First-principles data

compound	symmetry	functional	result
BaAuGa3	I4mm	r2SCAN meta-GGA	nearest neighbours (Au–Ga) 2.64 Å; nearest neighbours (Ba–Ga) 3.43 Å
triclinic C14H15ClN2O	#2	r2SCAN+rVV10	energy above hull 148 meV/atom; cohesive energy 4.93 eV/atom; density 1.46 g/cm³
orthorhombic scandium hafnium phosphide (ScHf2P)	#63	r2SCAN meta-GGA	net magnetic moment 0.20 μB/atom
trigonal intermetallic Sc2Pd3Al	#164	r2SCAN meta-GGA	field gradient Vzz (Al) -0.29 ×10²¹ V/m²; field gradient's asymmetry (Al) 0.00; quadrupole coupling size (Al) 1.04 MHz; highest NQR line (Al) 0.313 MHz